Relaxed structures from a DFT study of gaseous Ru(CO)3(NCMe); name: (acetonitrile)tricarbonylruthenium

They can include metastable forms and fragments. An ion may have rearranged or come apart. Learned potentials proposed many of the starting structures.

The anion of Ru(CO)3(NCMe) (5 C, 3 H, 1 N, 3 O and 1 Ru atoms, charge -1, doublet), relaxed in ωB97X-D3(BJ):
13
pbc="F F F"
Ru 0.25 -0.235 1.184
C -1.453 0.283 1.919
O -2.484 0.642 2.315
C 0.942 1.474 1.327
O 1.361 2.562 1.35
C 1.988 -1.032 0.947
O 3.045 -1.472 0.751
C -0.597 -0.061 -1.999
C -0.473 -0.741 -0.678
N -0.714 -1.796 -0.135
H -1.202 0.851 -1.885
H 0.4 0.249 -2.346
H -1.062 -0.724 -2.75

The neutral form of Ru(CO)2(NCMe) (4 C, 3 H, 1 N, 2 O and 1 Ru atoms, singlet), relaxed in ωB97X-D3(BJ):
11
pbc="F F F"
Ru -1.374 -0.467 0.032
C -0.857 -1.912 1.027
O -0.459 -2.834 1.581
C -1.629 0.317 1.667
O -1.75 0.895 2.65
C 1.467 0.782 -1.023
C 0.061 0.34 -1.131
N -0.906 0.215 -1.858
H 2.083 -0.059 -0.703
H 1.824 1.164 -1.981
H 1.541 1.558 -0.261

The cation of Ru(CO)2(NCMe) (4 C, 3 H, 1 N, 2 O and 1 Ru atoms, charge +1, doublet), relaxed in ωB97X-D3(BJ):
11
pbc="F F F"
Ru -1.009 0.41 1.482
C -0.495 -1.287 1.999
O -0.174 -2.327 2.305
C -1.978 0.543 3.13
O -2.544 0.61 4.104
C 1.276 0.334 -2.602
C 0.565 0.36 -1.335
N 0.005 0.377 -0.336
H 1.258 -0.681 -3.002
H 0.789 1.014 -3.303
H 2.309 0.648 -2.441

The anion of Ru(CO)2(NCMe) (4 C, 3 H, 1 N, 2 O and 1 Ru atoms, charge -1, doublet), relaxed in ωB97X-D3(BJ):
11
pbc="F F F"
Ru -0.664 -0.794 0.437
C -0.437 -0.417 2.248
O -0.305 -0.193 3.383
C -1.848 -2.252 0.707
O -2.566 -3.137 0.923
C 1.264 1.497 -1.246
C 0.338 0.373 -0.892
N -0.287 -0.436 -1.6
H 2.236 1.339 -0.77
H 1.4 1.581 -2.331
H 0.869 2.44 -0.857
